Simulation summary

C8H20Cl4MoO2 (P2_1/c) was studied in r2SCAN+rVV10, where its saturation magnetic polarisation Js equals 0.066 T.
Within r2SCAN+U, Mg3Co2O7 (Cmc2_1) is found to have a saturation magnetic polarisation Js of 0.21 T.
Within r2SCAN+rVV10, Co3PdSe8 (C2/m) is found to have a R at λ = 450 nm of 53 %, a R at λ = 550 nm of 51 %, a R at λ = 633 nm of 51 % and a R at λ = 650 nm of 52 %.
Ti8ZnBi2 (C2/m) was studied in r2SCAN, where its bare plasma frequency ωpl equals 1.06 eV, its √⟨v_F²⟩ equals 1.28 ×10⁵ m/s, its product of resistivity and mean free path equals 59.3 ×10⁻¹⁶ Ω m², its ωp,min equals 0.97 eV, its Drude plasma energy (maximum over directions) equals 1.14 eV and its figure of merit ρλ along the optimal transport axis equals 52.2 ×10⁻¹⁶ Ω m².
Within r2SCAN+U, MoP2O7 (P21) is found to have a shear modulus G of 35.9 GPa, a Young's modulus (Y) of 91.3 GPa, a transverse contraction ratio of 0.27, a ρ_calc of 3.25 g/cm3, an incompressibility K of 55.9 GPa and a universal elastic anisotropy (AU) of 4.7.
Within r2SCAN+rVV10 shifted to the HSE06 gap, PbF4 (I4/mmm) is found to have a long-wavelength refractive index of 1.67, a high-frequency relative permittivity of 2.78, a n(589 nm) of 1.70, an optical anisotropy Δn in the long-wavelength limit of 0.140, a birefringence at 589 nm of 0.151 and an Abbe number (νd) of 30.
Within r2SCAN, TiV2Cr (P4/mmm) is found to have a worst-axis resistivity scaling figure of merit ρ0 × λ of 9.83 ×10⁻¹⁶ Ω m² and a degree of transport spin polarisation of 32 %.
Sc3Ga2Ge3 (I4cm) was studied in r2SCAN, where its EFG Vzz (Ga) equals 1.90 ×10²¹ V/m², its (Vxx − Vyy)/Vzz at the Ga site equals 0.42, its Ga NQCC (absolute value) equals 7.86 MHz and its highest zero-field quadrupole resonance frequency of the Ga nuclei equals 4.04 MHz.
Within r2SCAN, PbSnO3 (Fd-3m) is found to have an interband contribution to ε2 at 3 eV of 2.5 and an interband contribution to ε2 at 5 eV of 4.3.
Within r2SCAN+rVV10, KNpCl6 (R-3) is found to have a mean atomic volume of 28.2 Å3/atom.
K3Lu(PO4)2 (P2_1/m) was studied in r2SCAN, where its calculated energy gap equals 6.01 eV.
Ba2InSn3 (Cm) was studied in r2SCAN, where its average partial charge on barium by Bader partitioning equals 1.23 e, its average partial charge on indium by Bader partitioning equals -0.43 e and its average partial charge on tin by Bader partitioning equals -0.68 e.